* alpha-quartz silicon dioxide (No. 154), fluorine incorporated on the oxygen sublattice paired with fluorine incorporated on the oxygen sublattice, lowest-energy structure taken separately for each charge: DFT (r2SCAN) (remark: the pair may not be bound; not checked against measurements) charge-state +2 relaxation volume, Fermi level pinned to the valence band edge -10.9 Å^3, Ω<sub>rel</sub> for q = +2 with E<sub>F</sub> at the conduction-band minimum 19.0 Å^3, dE_f/dε_∥ ((001) biaxial strain, tension positive, charge state +2, E<sub>F</sub> = E<sub>VBM</sub>) 57 meV/%, strain derivative of the defect formation energy for uniaxial stress along [100] (tensile strain positive), charge state +2, E<sub>F</sub> at the VBM, minimum over defect orientations -15 meV/%, max ∂E<sub>form</sub>/∂ε for [100] uniaxial stress, tension positive, maximum taken over orientations, charge state q = +2, ε<sub>F</sub> = VBM 66 meV/%
* β-Si3N4(0001) with 6.0 F and 6.0 NH per nm², recoil ejection of SiF from the surface, center-of-mass impulse on SiF along the outward normal, with its Si atom 1.28 Å below the highest atom and 3 Si-N bonds to the substrate, cell area 1.50 nm², T = 0 K: PBEsol on r2SCAN geometries (remark: not checked against measurements) energy cost of removing a neutral SiF group with both fragment and surface held rigid 13.35 eV
* low-density a-InGaZnO<sub>4</sub> (ρ = 5.53 g/cm³), H atom (of a hydroxyl; nearest O at 0.981 and 2.05 Å; its O has Ga at 2.03 Å (which has 5 O), In at 2.08 Å (4 O)) at interstitial H (charge +1; as a hydroxyl; nearest metals Ga at 2.4 Å, In at 2.7 Å, Ga at 2.8 Å, Zn at 2.9 Å and In at 3.5 Å): HSE06 on r2SCAN geometries (remark: such values missed their lab check, which had only other elements; a learned potential made the glass) nuclear quadrupole coupling constant C_Q of ²H 0.253 MHz, electric-field-gradient (EFG) asymmetry η 0.10
* an extra Rh atom in amorphous HfSiO4, charge +1, mean over cells: HSE06 on r2SCAN geometries (remark: not checked against measurements; a learned potential made the glass) barrier to diffuse 10 Å from its lowest-energy site 1.16 eV
* reaction HCl + Si(OH)<sub>3</sub>(OSiF<sub>3</sub>) → SiF<sub>3</sub>Cl + Si(OH)<sub>4</sub> in aqueous solution, solutes in molecular (undissociated) form, 1 M in pure water, implicit solvation only: DLPNO-CCSD(T)/CBS//B3LYP-D4 plus ωB97M-V/SMD solvation (remark: checked against only a few measurements) free-energy change ΔG from reactants to products at 25 °C 33.9 kJ mol⁻¹
* acetylacetone (enol) adsorbed on bare bixbyite Y2O3(111), molecularly adsorbed at 0.52 per nm²: r2SCAN+rVV10 (remark: at best metastable, as a reacted form is lower in r2SCAN+rVV10) Bader charge on the adsorbate (net, positive for electron loss) -0.28 e, shift in the local vacuum level above the surface upon adsorption -0.08 eV
* outward migration of atomic fluorine at the silicon-terminated (110) surface of Mo<sub>3</sub>Si, 1.5 F/nm², most stable site at 2.15–4.3 Å depth → most stable site at depth ≤ 2.15 Å: BEEF-vdW + harmonic transition-state theory on rescaled rev-vdW-DF2 geometries and vibrations (remark: not checked against measurements) log10 k (k in s⁻¹) at 200 °C 7.9, log10 k (k in s⁻¹) at 300 °C 8.8, log10 k (k in s⁻¹) at 400 °C 9.4
* gas-phase dissociative electron attachment e⁻ + InMeI2 → InI2 + CH3⁻: B2GP-PLYP-D3(BJ)//ωB97X-D3(BJ) (remark: not checked against measurements) thermodynamic threshold energy at 0 K 2.46 eV
* wurtzite gallium(III) nitride (No. 186), antimony incorporated on the gallium sublattice: hybrid DFT (HSE06) (remark: a charge may not be stable) zero-phonon line for hole capture in charge state +1 2.65 eV, Franck–Condon shift for hole capture at charge +1 0.76 eV, average phonon energy ⟨ħω⟩ for hole trapping at a defect of charge +1 76 meV, lower bound on the Huang–Rhys factor S for hole capture in charge state +1 10.0, classical activation barrier to radiationless hole capture at a centre of charge +1 1.17 eV, free-to-bound emission peak (radiative hole capture, initial q = +1) 1.89 eV
* corundum (aluminum oxide), iron interstitial defect: hybrid DFT (HSE06) (remark: a lower state may be missing; less sure for a partly filled d or f shell; the host's gap may be too narrow; this method missed its lab check) (0/-2) thermodynamic transition level above the valence band edge 7.59 eV, (0/-2) thermodynamic transition level below the conduction band edge 0.52 eV
* amorphous carbon-doped silicon oxide (SiCOH) with a methyl/Si molar ratio of two thirds (represented by Si<sub>27</sub>C<sub>18</sub>O<sub>45</sub>H<sub>54</sub>), one CH4 molecule, TS at the bottleneck of a single cell, center 1.69 Å from the nearest atom of the guest-free glass, closest contact d(H···H) = 2.03 Å: r2SCAN+rVV10 (remark: the glass is a bond-switching model) 7th highest harmonic eigenfrequency of the guest with the glass immobilised 1340 cm^-1, 8th highest harmonic eigenfrequency of the guest with the glass immobilised 1320 cm^-1, 9th highest harmonic eigenfrequency of the guest with the glass immobilised 1310 cm^-1, 10th highest harmonic eigenfrequency of the guest with the glass immobilised 410 cm^-1, 11th highest harmonic eigenfrequency of the guest with the glass immobilised 260 cm^-1, 12th highest harmonic eigenfrequency of the guest with the glass immobilised 220 cm^-1
* structural model 3 of SiO<sub>2</sub> on (001)-oriented Si, O atom (bonded to 2 Si at 1.62 to 1.64 Å with an angle of 132°; 5.3 Å from the defect's centre; 1.6 Å into the amorphous SiO2 from the interface) at a regular Si-Si bond with added F (charge 0; spin moment 1 μB; 0.5 Å into the Si from the interface) in a stack: HSE06 ΔSCF (remark: atoms' shifts narrowly missed their lab check; one small model of the interface; the mean of any spin-split line; the passivant doesn't stay bonded at the defect; the named bond stays whole, and another breaks) defect-induced shift in the O 1s binding energy of the same atom -0.09 eV
* clean TiN(100) vs. a-SiO<sub>2</sub> with 4.1 OH/nm², initial uptake of RuO4 after the inhibitor N,N-dimethylaniline (100 Pa; a full layer wherever it stays), precursor supplied at 10 Pa: transition-state theory on rev-vdW-DF2//r2SCAN+rVV10 (no better than guessing on published processes) (remark: this method missed its lab check on sticking probabilities; first steps on ideal surfaces, not a film's selectivity; one patch of a glass that a learned potential made; the limits are for a further step that takes 1 s or no time; the slab has a lower form; this approach missed its lab check on selectivity) lower-bound estimate of the decadic logarithm of the uptake-rate ratio of TiN(100) to SiO<sub>2</sub> at 150 °C 12.2, lower-bound estimate of the decadic logarithm of the uptake-rate ratio of TiN(100) to SiO<sub>2</sub> at 250 °C 10.7, lower-bound estimate of the decadic logarithm of the uptake-rate ratio of TiN(100) to SiO<sub>2</sub> at 350 °C 9.6, upper limit of lg(R_TiN(100)/R_SiO<sub>2</sub>) at T = 150 °C 24.7, upper limit of lg(R_TiN(100)/R_SiO<sub>2</sub>) at T = 250 °C 23.1, upper limit of lg(R_TiN(100)/R_SiO<sub>2</sub>) at T = 350 °C 21.9
* Mo (Im-3m), N trapped at a vacancy, vacancies in equilibrium, under 1 bar of N2, if no compound forms: DFT (r2SCAN) (remark: not checked against measurements) common logarithm of the equilibrium N-to-host atom ratio in solid solution at 100 °C -26.4, common logarithm of the equilibrium N-to-host atom ratio in solid solution at 400 °C -16.3, common logarithm of the equilibrium N-to-host atom ratio in solid solution at 800 °C -11.5
* TiO<sub>2</sub> in the rutile structure with Sn occupying 1 of the Ti sites in 8 formula units, coherent (101) epilayer on SnO<sub>2</sub> substrate, SG P1, ideal rutile crystal axes, single domain, 0 K, const. strain: DFT (LDA) (remark: the same calculation in r2SCAN+rVV10 missed its lab check; for one orientation of the dopants; the cell is polar, so this may be a frozen ferroelectric's response; undoped rutile TiO2 comes out much too soft) mean static relative permittivity 104, out-of-plane static dielectric constant 107, a-axis static dielectric constant 90.8, static dielectric constant along b 89.7, c-axis static κ 130
* Si dangling bond with two Si back bonds and one O back bond near the Si(001)/Al<sub>2</sub>O<sub>3</sub> interface after F addition, 0.6 Å beneath the top (001) surface of Si in contact with Al<sub>2</sub>O<sub>3</sub>, interface 1: DFT (r2SCAN) (remark: one site in one model; the site was built around H, so may be tight; a lower structure may be missing; not checked against measurements) ΔE<sub>pass</sub> (molecular F<sub>2</sub> reference, E<sub>F</sub> at Si midgap, negative if exothermic) -5.06 eV, passivation reaction energy ΔE<sub>r</sub> (products minus reactants, HF source, 1/2 H<sub>2</sub> by-product, E<sub>F</sub> at mid-gap of Si) -2.24 eV
* baddeleyite-type hafnia, rhenium incorporated on the hafnium sublattice, lowest-energy structure taken separately for each charge: DD-r2SCAN (remark: the supercell may bias an open shell's anisotropy; not checked against measurements) dE_f/dε_∥ ((001) biaxial strain, tension positive, charge state -1, E<sub>F</sub> = E<sub>VBM</sub>) 3 meV/%, strain derivative of the defect formation energy under uniaxial tension along [100], charge state -1, Fermi level at the VBM -72 meV/%
* zinc-blende GeSi (F-43m), interstitial Fe, ordered model, neutral, 2 unpaired electrons, 1e20 defects/cm³: HSE06 (partly with r2SCAN force constants) + T-matrix and Boltzmann transport (remark: the same calculation in r2SCAN missed its lab check; leaves out scattering by the defect's spin or reorientation; from a small supercell, whose images affect the defect strongly; the real, disordered material conducts heat much less well) lattice thermal conductivity κ<sub>L</sub> at 300 K with the defect modeled as a massless force-constant perturbation 99.4 W m-1 K-1
* amorphous fluorinated silicon oxide (SiOF) with 7 at.% fluorine (simulation cell Si<sub>36</sub>F<sub>8</sub>O<sub>68</sub>), reaction Si-O + H2O → Si-OH + H-O of one molecule with one Si-O bond, lowest among the bonds of this kind examined: r2SCAN+rVV10 (remark: this method missed its lab check on reaction energies; the glass is a bond-switching model) E(product) − E(empty glass) − E(free molecule) -0.46 eV
* gaseous Zn(NEt2)⁺, triplet, cation of: (diethylamido)zinc: B2GP-PLYP-D3(BJ)//ωB97X-D3(BJ) (remark: the singlet is spin-contaminated, so the true gap is probably about twice this; the ion is at best metastable) electronic energy difference (singlet minus triplet) 0.12 eV
* bixbyite indium(III) oxide, manganese incorporated on the indium sublattice, charge 0, spin 2, on the In site with 6 O at a mean 2.19 Å, about C2 symmetry, nucleus: In with 6 O at 2.14 to 2.25 Å, 3.39 Å from the atom with the most spin, mean of 2 alike: hybrid DFT (HSE06) (remark: the isotropic part lacks core polarization) isotropic hyperfine coupling constant a<sub>iso</sub> for ¹¹⁵In 7.49 MHz, ¹¹⁵In anisotropic HF coupling A<sub>aniso</sub> (A∥ = A<sub>iso</sub> + 2A_aniso) 0.50 MHz
* P42/nmc tetragonal HfO<sub>2</sub> containing 6.25% yttrium and 6.25% tantalum on the metal sites, in-plane cell vectors of the polar phase's (001) plane scaled by 0% biaxial strain, own orientation of lowest energy, one special quasi-random Hf<sub>28</sub>Y<sub>2</sub>Ta<sub>2</sub>O<sub>64</sub> cell: DFT (PBEsol) (remark: the same calculation in r2SCAN+rVV10 missed its lab check; the tetragonal cell is distorted, and is tetragonal only on average; linear only in small fields) average low-frequency dielectric constant at constant strain 39.7, static relative permittivity perpendicular to the film plane, strain held fixed, 4-fold axis lying in the plane 50.6, minimum principal static dielectric constant (clamped, constant strain) 20.6, ε<sub>2</sub>^S (static, ε<sub>1</sub>^S ≤ ε<sub>2</sub>^S ≤ ε<sub>3</sub>^S, principal values) 44.3, ε<sub>max</sub>^S (static, largest principal value) 54.1
* the reaction CHCHCHCHCH* → CHCHCCHCH* + H* on Ni(111): RPBE//rev-vdW-DF2 (remark: not checked against measurements) ΔE<sub>r</sub> (each adsorbed species calculated separately) -0.16 eV
* wurtzite-structure AlN with 33.3% of its cation sites occupied by Sb, unstressed single-domain crystal, disorder represented by a single Al<sub>32</sub>Sb<sub>16</sub>N<sub>48</sub> quasirandom cell: DFT (PBEsol) (remark: not checked against measurements; the gap is narrow, which makes responses unsure) elastic modulus C11 226 GPa, elastic modulus C12 94 GPa, elastic modulus C13 80 GPa, elastic modulus C33 247 GPa, elastic modulus C44 66 GPa